crystal	space group	case	theory	remark	E_form [eV]
cubic YSc₇N₈	#225	neutral Y_Sc (site 2 of 2), 32-atom cell, from the pure elements	BEEF-vdW	-	1.11
triclinic GaAl₅N₃As₃	#1	neutral V_Al (next to 5 As), 24-atom cell, from the pure elements	SCAN+rVV10	doubtful: it includes the strain energy of another functional's geometry	0.61
Zr₂TiPdTe₈	-	neutral V_Te (site 6 of 8) in a sheet, 36-atom cell, from the pure elements	DFT-LDA	doubtful: it includes the strain energy of another functional's geometry	2.09
orthorhombic MgPtPdAg	#47	neutral V_Pt, 32-atom cell, from the pure elements	GGA-PBEsol	-	1.48
cubic LaNiBi	#216	neutral Niᵢ, 24-atom cell, from the pure elements	GGA-PBEsol	-	1.39
rhombohedral Ni₃Cu₃Al₂	#160	neutral V_Al (8-fold site), 32-atom cell, from the pure elements	r²SCAN	-	2.38
tetragonal Ca₃Pd₂	#127	neutral V_Ca (6-fold site), 30-atom cell, Ca-rich	vdW-DF3-opt2	doubtful: it includes the strain energy of another functional's geometry	2.68
tetragonal La₂Ni₄InGa₃	#115	neutral Ga_Ni (site 2 of 3), 30-atom cell, from the pure elements	MS1	doubtful: it includes the strain energy of another functional's geometry	-0.20
tetragonal ZrRuPdGa	#119	neutral Ru_Ga, 32-atom cell, from the pure elements	r²SCAN	-	1.81
Ag2CrGaO4	C2/m	neutral O vacancy (next to 1 Ag and 3 Ga), 32-atom cell, from the pure elements	r²SCAN	-	4.26
tetragonal Sr₂PtZn₃Ge₄	#115	neutral V_Ge (site 1 of 3), 30-atom cell, from the pure elements	GGA-PBEsol	-	0.63
Sn2Ge2S3Se5	P3m1	neutral Sn-on-Ge antisite (next to 6 Se), 36-atom cell, from the pure elements	SevenNet-l3i5+D3(BJ) (machine-learned potential)	-	-0.46
HfMoSi4	P4/mmm	neutral Si vacancy (9-fold site), 24-atom cell, from the pure elements	LAK	doubtful: it includes the strain energy of another functional's geometry	1.79
orthorhombic La₄Ni₃Sb₈	#42	neutral V_Sb (site 2 of 3), 30-atom cell, from the pure elements	MACE-MPA-0 (machine-learned potential)	-	1.33
monoclinic Al₅NAs₄	#8	neutral V_Al (site 5 of 5), 50-atom cell, from the pure elements	optB86b-vdW	doubtful: it includes the strain energy of another functional's geometry	2.53
rhombohedral CuGePSe	#160	neutral V_Ge, 28-atom cell, from the pure elements	optB88-vdW	doubtful: it includes the strain energy of another functional's geometry	1.26
Mo₂SeTe₃	-	neutral V_Te (site 2 of 3) in a sheet, 36-atom cell, from the pure elements	DFT-LDA	doubtful: it includes the strain energy of another functional's geometry	1.62
hexagonal Zn₃STe₂	#186	neutral S_Te (site 1 of 2), 36-atom cell, from the pure elements	r2SCAN+D4	doubtful: it includes the strain energy of another functional's geometry	-0.73
cubic Sc₃InO	#221	neutral V_O, 35-atom cell, from the pure elements	r²SCAN	-	6.85
trigonal MgCdZn₂Se₄	#156	neutral Znᵢ, 32-atom cell, from the pure elements	HSE	-	2.22
cubic NpAl₂	#227	neutral Np_Al, 24-atom cell, Np-rich	MACE-MPA-0 (machine-learned potential)	-	1.39
V2Mo	Fd-3m	neutral Mo vacancy, 24-atom cell, Mo-rich	rSCAN	doubtful: it includes the strain energy of another functional's geometry	5.41
trigonal Mg₃Cd₃STe₅	#156	neutral V_Cd (next to 3 S and 1 Te), 48-atom cell, from the pure elements	r2SCAN+D4	-	3.61
tetragonal CaFe₂SiP	#107	neutral Si_Fe, 25-atom cell, from the pure elements	MS1	doubtful: it includes the strain energy of another functional's geometry	1.44
monoclinic BaAgBiS₃	#11	neutral V_Ag, 24-atom cell, from the pure elements	HSE	doubtful: it includes the strain energy of another functional's geometry	1.22
Y4Si3	I-43d	neutral O interstitial, 28-atom cell, Si-rich	r²SCAN	-	-3.79
monoclinic HfSeTe	#8	neutral V_Hf (next to 4 Se and 2 Te), 27-atom cell, from the pure elements	optB88-vdW	doubtful: it includes the strain energy of another functional's geometry	5.52
Sn4Bi2P	R-3m	neutral Sn interstitial, 28-atom cell, from the pure elements	vdW-DF-C09	doubtful: it includes the strain energy of another functional's geometry	1.02
Au5Cu4Al	P4/mmm	neutral Cu vacancy (next to 8 Au and 6 Cu), 40-atom cell, from the pure elements	r2SCAN+SOC	doubtful: it includes the strain energy of another functional's geometry	0.61
tetragonal Mg₃Sc₄Hf	#123	neutral Sc_Mg (site 1 of 2), 32-atom cell, from the pure elements	r²SCAN	-	0.35
rhombohedral Cd₅Zn₂S₆Se	#160	neutral Zn_Cd (site 3 of 5), 42-atom cell, from the pure elements	GGA-PBEsol	-	-0.33
monoclinic HfTa₅W₆	#12	neutral Nᵢ, 24-atom cell, from the pure elements	optB88-vdW	doubtful: it includes the strain energy of another functional's geometry	-2.33